IrCu2 [P-3m1] by DFT-r2SCAN -> formation energy from the elements 0.05 eV/atom